Pb7SiTe8 (Fm-3m, No. 225) by HSE06 => calculated band-gap energy 0.85 eV
Sr2Ca2As2O (I4/mmm) by HSE06 => calculated band-gap energy 1.75 eV
Na2S (P6_3/mmc, No. 194) by r2SCAN => calculated band-gap energy 2.48 eV
Na3Sc2IrO6 (C2/m, No. 12) by HSE06 => calculated band-gap energy 4.16 eV
Mg2ZnAs2 (P2_1/m, No. 11) by HSE06 => calculated band-gap energy 1.13 eV
CaFe2O4-type BaGd2O4 by r2SCAN => calculated band-gap energy 3.64 eV
gray antimony (Sb) by rev-vdW-DF2 => calculated band-gap energy 0.00 eV; vs experiment: Sb (amorphous): band gap = 0.1 eV
Bi4Mn3ScO12 (C2, No. 5) by HSE06 => calculated band-gap energy 2.58 eV